First-principles data

PBE0-D3(BJ) on r2SCAN+rVV10 geometries predicts that the reaction Ta-N + HBr → Ta-Br + H-N of one molecule with one Ta-N bond in amorphous Ta3N5 (at one 1.9 Å bond picked for a low transition state, with the attacked Ta bonded to 6 N, and the leaving N to 2 Ta at an angle of 145° to the bond) (remark: a learned potential made the glass) has a computed gap of the cell at Γ (before the molecule comes) of 3.08 eV.
ωB97M-V/SMD//B3LYP-D4 predicts that the first intermediate in the aqueous cleavage of the Si-Ge bond of Si(OH)2-Ge on an edge of a ten-atom cage cut from silicon and capped with H, as on a (100) face, with Si elsewhere (a cluster model of SiGe) by F⁻ (3 further explicit waters, etchant at 1 mol/L, associative path; at this point: adduct) has a Si-Ge Wiberg bond order (bond to the leaving group) of 0.38, an intrinsic atomic orbital charge on the central Si of 1.47 e, an intrinsic atomic orbital charge on the leaving Ge of -0.39 e and a Si-F Wiberg bond order (new bond) of 0.51.
HISS predicts that P on Si's site next to Sn on Si's site in alpha-quartz SiO2 (P3221) (net spin 0 μB at charge +1 and 1 μB at charge 0) (remark: this method missed its lab check) has a transition level above valence band (+1/0) of 5.75 eV and a transition level below conduction band (+1/0) of 3.22 eV.
r2SCAN with half a core hole gives an O atom (neighbours In at 2.09 Å (which has 5 O), In at 2.17 Å (5 O), In at 2.19 Å (6 O), In at 2.35 Å (6 O)) in a-InZnO (In:Zn = 2:1) (pristine, quenched model 7, 1 eV broadening, energies calibrated against the measured ZnO peak) (remark: such values missed their lab check; a learned potential made the glass) an onset of the O K-edge absorption (where the cross-section reaches 0.25 Mb) of 531.51 eV, a centroid of the O K-edge absorption (over 528 to 548 eV) of 538.42 eV, a peak energy of the O K-edge absorption (1st of 2 peaks) of 533.5 eV and a peak energy of the O K-edge absorption (2nd of 2 peaks) of 536.1 eV.
r2SCAN+rVV10 on rev-vdW-DF2 geometries predicts that an ordered monolayer of the phosphonic acid C2H7O3P (R-PO(OH)2 → RPO3H* + ½ H2, R = ethyl) on bare Al(111) (remark: not checked against measurements; a thicker slab binds a little more weakly; a small difference, which magnifies errors) has a reaction energy per added molecule (on going from 3.63 to 4.15 per nm², negative if favourable) of -2.4 eV and a reaction energy per added molecule (on going from 4.15 to 4.84 per nm², negative if favourable) of -2.2 eV.
optB88-vdW//rev-vdW-DF2 predicts that Ti(N(CH3)2)2Cl2 adsorbed on Al-terminated γ-TiAl(110) precovered with 3.7 CH3CH(CH2)CH3 per nm² (A = 1.37 nm²) (remark: the same calculation in rev-vdW-DF2 missed its lab check on clean surfaces; the surface itself rearranges; may include a further rebuilding of the surface) has an adsorption energy (negative if bound) of -0.77 eV.
RPBE ΔSCF on r2SCAN+rVV10 geometries predicts that a surface Ni atom (bonded to 9 Ni, and to Co of the adsorbate; 0.1 Å below the adsorbate-free surface's top heavy atom) beside the adsorbed product of the step CoCp(CO)2 → Co(C5H5)(CO)* + CO* on clean Ni(111) surface (at a coverage of 1.20/nm²) (remark: its lab check passed, but had no case like this; its calibration, in a metal, may not carry over; the product may have lower forms; about the mean of a spin-split line) has a core-level Ni 2p3/2 binding energy (from the Fermi level, calibrated to one measured line) of 852.08 eV.
HSE06 on r2SCAN+rVV10 geometries gives γ-InSe (R3m) doped with P on 6.25% of the Se sites (1.1×10²¹ cm⁻³) (bulk, neutral dopants in a periodic supercell, site with 3 In neighbors below the layer midplane (along z), pristine r2SCAN+rVV10 lattice constants, 3m site symmetry, SOC neglected) (remark: not checked against measurements; another form is close in energy, and other methods may prefer it) a spectral weight kept by the unfolded band (at the Fermi surface) of 59 %, a share of the band on P (at the Fermi surface) of 22 % and a share of the band on the replaced atom before doping (at the Fermi surface) of 4.4 %.
PBEsol on HSE06 geometries gives an O vacancy with added S (charge +2; 2.6 Å into the amorphous HfO2 from the interface; nearest its centre are S at 0.0 Å, O at 1.6 Å and In at 2.7 Å) in a stack of a-HfO₂-coated a-In₂O₃ (remark: atoms' shifts narrowly missed their lab check; one small model of the interface; includes a wider rearrangement of the stack) an initial-state O 1s binding-energy shift caused by the defect (one atom 1.6 Å from the defect's centre) of 2.10 eV, an initial-state In 3d binding-energy shift caused by the defect (one atom 2.7 Å from the defect's centre) of 0.28 eV, an initial-state Hf 4f binding-energy shift caused by the defect (one atom 2.7 Å from the defect's centre, the lower in value of 2 sorts there) of 0.00 eV, an initial-state Hf 4f binding-energy shift caused by the defect (one atom 2.7 Å from the defect's centre, the higher in value of 2 sorts there) of 0.11 eV, an initial-state O 1s binding-energy shift caused by the defect (one atom 2.7 Å from the defect's centre) of -0.39 eV and an initial-state O 1s binding-energy shift caused by the defect (one atom 2.9 Å from the defect's centre, the lower in value of 2 sorts there) of -0.07 eV.
DFT (r2SCAN) gives an O atom (bonded to 3 In and 1 Ga; 3.91 Å from the defect) at an O vacancy holding one H (charge +1; as H on metal; the missing O was bonded to 3 In and 1 Ga; nearest metals Ga at 2.0 Å, In at 2.1 Å, In at 2.2 Å, In at 2.4 Å and In at 3.6 Å) in amorphous In-Ga oxide (In:Ga = 3:1) (remark: such values missed their lab check; a learned potential made the glass) a quadrupole coupling C_Q of ¹⁷O of 1.97 MHz and a field-gradient asymmetry η of 0.89.
HSE06 ΔSCF on r2SCAN+rVV10 geometries predicts that an O atom (in C2F3O2; bonded to C, and to Hf of the surface; one of 2 alike) of reacted CF3COOH (split into C2F3O2 (on Hf) and H (on O)) on bare monoclinic HfO2(-111) (coverage 0.76 per nm²) (remark: not checked against measurements; other products may be lower) has a core-level O 1s binding-energy shift (relative to O bonded to C in gaseous CF3COOH) of -1.79 eV.
r2SCAN+rVV10//rev-vdW-DF2 gives the reaction Co(tmeda)Cl2* → Co(tmeda)Cl* + Cl* on Si-terminated CoSi2(111) precovered with 16.1 Si per nm² (1.49 nm² cell, tmeda: tetramethylethylenediamine) (remark: the same calculation in rev-vdW-DF2 missed its lab check on clean surfaces' barriers; no saddle, as the path falls straight to the products; a reactant or product has no intact minimum) an energy of the proposed path's top relative to the gas-phase reactant of -1.96 eV.
ωB97X-D3(BJ) gives the transition state of the gas-phase protolysis TaI5 + (CH3)2NNH2 → Ta(CH3N(CH3)NH)I4 + HI (singlet path, step 1 of 2) a Ta-I distance (bond that the reaction breaks) of 4.00 Å, a Ta-I Mayer bond order (bond that the reaction breaks) of 0.21, a H-N distance (bond that the reaction breaks) of 1.10 Å, a H-N Mayer bond order (bond that the reaction breaks) of 0.68, a Ta-N distance (bond that the reaction forms) of 2.13 Å and a Ta-N Mayer bond order (bond that the reaction forms) of 1.11.
LAK on r2SCAN geometries predicts that a Ga atom (bonded to 4 O; 2.03 Å from the defect) at an O vacancy (charge +2; the missing O was bonded to 2 Ga and 1 Zn; nearest metals Ga at 1.9 Å, Ga at 2.0 Å, Zn at 2.0 Å, Zn at 3.2 Å and Ga at 3.3 Å) in a-GaZnO (Ga:Zn = 2:1) (remark: such values missed their lab check; a learned potential made the glass; includes a lasting rearrangement of the glass) has a quadrupole coupling C_Q of ⁷¹Ga of -17.5 MHz.
r2SCAN on HSE06 geometries predicts that rhodium on the aluminum site in sapphire (alumina) (charge -1, spin 1/2, about C1 symmetry, nucleus: O with 3 Al at 1.82 to 1.98 Å and 1 Rh at 2.07 Å, 2.07 Å from the atom with the most spin) has a quadrupole coupling eQVzz/h of ¹⁷O of 2.51 MHz and a net spin on the atom (in its Voronoi cell) of 0.009 electrons.
DD-PBE0 on HSE06 geometries predicts that the magnesium–phosphorus complex (Mg_{In}–P_{In}) in cubic indium phosphide (F-43m) (charge 0, spin 1/2, about C1 symmetry, nucleus: P with 1 P at 2.27 Å and 3 In at 2.61 to 2.68 Å, 4.0 Å from the atom with the most spin) has a net spin on the atom (in its Voronoi cell) of 0.066 electrons.
r2SCAN + Landauer transport gives Mn at the Σ7 (321)[-111] symmetric tilt grain boundary in bcc Mo (substituting for Mo, 5.38 solute atoms per nm²) (remark: this method missed its lab check on pure metals' clean boundaries; the solute changed the boundary's structure; the functionals differ widely on the added resistance; what a magnetic solute adds depends strongly on the functional; the functionals differ on the solute's moment; may not be converged) a specific resistance added to the clean boundary's of 0.224 fΩ m², a specific resistance of 0.990 fΩ m², a mean electron reflection probability of 54.1 % and a Landauer conductance per area of 0.5467 ×10¹⁵ S/m².
rev-vdW-DF2 predicts that an ordered monolayer of the phosphonic acid C4H11O3P (R-PO(OH)2 → RPO3H* + ½ H2, R = butyl) on bare Pd(111) surface (remark: not checked against measurements; r2SCAN+rVV10's magnetism here may be an artefact; a small difference, which magnifies errors) has a reaction energy per added molecule (on going from 3.81 to 4.36 per nm², negative if favourable) of -0.6 eV and a reaction energy per added molecule (on going from 4.36 to 5.09 per nm², negative if favourable) of -0.5 eV.
r2SCAN+rVV10 on rescaled rev-vdW-DF2 geometries predicts that outward hopping of N atoms at the NiAl(110) surface with Al/Ni termination (least strongly bound atom of the N adlayer (5.7 nm⁻², 4 per cell), from its lowest-energy site within 2.15 Å below the surface to its lowest-energy adsorption site, other adatoms remaining on the surface) (remark: not checked against measurements) has an overall barrier (without zero-point energy) of 0.97 eV.
hybrid DFT (HSE06) gives palladium on the tantalum site in B-tantalum pentoxide (C2/c) (using elemental reference phases for the atomic chemical potentials) (remark: a hybrid suits this metal reservoir poorly; not checked against measurements) a formation energy with Fermi level at valence band top (charge -4) of 22.41 eV.
RPBE on r2SCAN geometries predicts that the recoil ejection of MoO from the surface of monolayer of MoS2, then modified (S replaced by 2 O: 8.6 per nm²) (MoO with its bridging ligands kicked collectively along the outward normal, 3 Mo–S + 3 Mo–O + 1 O–Mo bonds to the surface, Mo depth 3.35 Å below the top atom, cell area 1.40 nm², 0 K) (remark: not checked against measurements) has a frozen-atom removal energy (to take neutral MoO far away with every atom frozen) of 11.34 eV.
DFT (r2SCAN) predicts that a Ga atom (neighbours O at 1.81, 1.86, 1.87 and 1.89 Å; nearest metal Zn at 2.94 Å; 4.55 Å from the defect) at an O vacancy holding one H (charge 0; as H on metal; the missing O was bonded to 2 In and 1 Zn; nearest metals In at 2.1 Å, Zn at 2.5 Å, In at 2.5 Å, Zn at 2.6 Å and Zn at 3.7 Å) in amorphous InGaZnO₄ with a low mass density of 4.75 g cm⁻³ (remark: not checked against measurements; a learned potential made the glass; this method's Ga and In couplings were 30 to 70% too small in two measured radicals; the isotropic part lacks core polarization; this form is never the stable one in HSE06) has an isotropic ⁶⁹Ga hyperfine coupling of 84.5 MHz, a principal ⁶⁹Ga hyperfine value (smallest in size) of 80.2 MHz, a principal ⁶⁹Ga hyperfine value (middle in size) of 80.6 MHz and a principal ⁶⁹Ga hyperfine value (largest in size) of 92.8 MHz.
r2SCAN+rVV10 predicts that Fe_2 on O-terminated TiN(111), O filling every site of the next N layer (lowest-energy flat-lying configuration) (remark: an idealized termination) has a shortest Fe-Fe distance within the cluster of 2.27 Å, a shortest distance to a surface O atom of 1.90 Å, a net Bader charge on the cluster of 1.42 e, a net Hirshfeld spin moment on the cluster of 7.5 μB and an adhesion energy against the free cluster frozen in this shape (positive if bound) of 3.64 eV.
HSE06 + one-dimensional multiphonon theory gives N on O's site next to interstitial H in beta-Ga2O3 (C2/m) (on the O site with 3 Ga neighbours at a mean 1.87 Å, net spin 1 μB at charge +1 and 0 μB at charge 0, in a metastable form at charge +1) (remark: one charge is never the lowest (negative U); other routes probably dominate; such values missed their lab check badly, and real capture can be far faster) a direct multiphonon capture cross-section at 300 K (electron capture at charge +1) of 1.4e-24 cm², a direct multiphonon capture cross-section at 450 K (electron capture at charge +1) of 3.9e-23 cm² and a direct multiphonon capture coefficient at 300 K (electron capture at charge +1) of 3.2e-17 cm³/s.
DFT (r2SCAN) gives a regular bond between Si and O near the interface of amorphous SiO₂ on β-phase Ga₂O₃(-201) (1.7 Å into the amorphous SiO2 from interface 1, total charge 0, reaction: Si-O + H2O → Si-OH + H-O) (remark: one path at one site in one model; the bonds that change differ from those named; not checked against measurements) a forward barrier of 0.07 eV, a reverse barrier of 1.11 eV and a reaction energy (final less initial state) of -1.04 eV.
r2SCAN+rVV10 predicts that the etch step (*Si)2(*SiH)SiH + F2(g) → (*Si)(*SiH)SiHF + *SiF (F2 breaking the Si-Si back bond; biaxially strained by -2%) on Si(100)-2×1 with the dangling bond of every dimer atom saturated by one H (in-plane cell area of 1.14 nm²) has a length of the new Si-F bond in the product (shorter of two) of 1.61 Å and a length of the new Si-F bond in the product (longer of two) of 1.63 Å.
RPBE//rev-vdW-DF2 gives *Ni(CO)₄ decomposition to *Ni(CO)₃ + *CO over the Si-terminated (111) facet of NiSi₂ already covered by 15.6 Ni adatoms per nm² (A = 1.15 nm²) (remark: the saddle is mainly another motion than the bond's breaking) a reverse activation barrier from the separately adsorbed products of 2.73 eV and an energy of the transition state relative to the gas-phase reactant of 0.23 eV.
rev-vdW-DF2 gives the band of the antisymmetric N-C stretch of CH3 bonded to N (mixed with the rock of CH3 bonded to N; one mode per cell) at the reacting site after the step SiMe3(NMe2) → SiMe3* + NMe2* on uncovered hexagonal La₂O₃(0001) (simulation cell of 1.2 nm²) (remark: the product may have lower forms) a mean length of the stretching bonds of 1.456 Å.
optB86b-vdW on r2SCAN geometries predicts that nickel on the silicon site in titanium monosilicide (Pnma) (remark: not checked against measurements) has a solution energy (against bulk Ni and bulk Si) of 0.82 eV.
rev-vdW-DF2 predicts that an ordered monolayer of the carboxylic acid C11H5F17O2 (R-COOH → RCOO* + H*, R = 1H,1H,2H,2H-perfluorodecyl, H* on a surface anion) on pristine (10-10) surface of wurtzite ZnO (coverage 2.98 molecules nm⁻², 1 per surface cell) (remark: this kind of calculation missed its lab check; such changes were mostly too negative) has a change in work function on coating (the step in the vacuum level, with no band bending) of 0.42 eV.
binary-encounter-Bethe (BEB) theory on G0W0 levels//ωB97X-D3(BJ) gives gaseous WCl5(OH) (name: pentachloro(hydroxo)tungsten) (remark: not checked against measurements) a total electron-impact ionization cross section at 12 eV of 0.375 Å², a total electron-impact ionization cross section at 15 eV of 3.31 Å², a total electron-impact ionization cross section at 20 eV of 9.19 Å², a total electron-impact ionization cross section at 30 eV of 16.8 Å², a total electron-impact ionization cross section at 50 eV of 22.8 Å² and a total electron-impact ionization cross section at 70 eV of 23.9 Å².
optB86b-vdW predicts that a bilayer of GaSe-type Ga2SeTe (Se-Ga-Ga-Te from the bottom) sliding from AbbA BccB to AbbA CaaC stacking (sites lettered from the bottom, anions in capitals) (remark: not checked against measurements; sensitive to the choice of valence shells) has an interlayer binding energy (in AbbA BccB stacking) of 18.89 meV/Å², a sliding barrier (out of AbbA BccB stacking) of 21.00 meV per unit cell, a sliding barrier per area (out of AbbA BccB stacking) of 1.566 meV/Å², a sliding barrier (out of AbbA CaaC stacking) of 13.92 meV per unit cell and a peak interlayer shear stress (out of AbbA BccB stacking) of 333 MPa.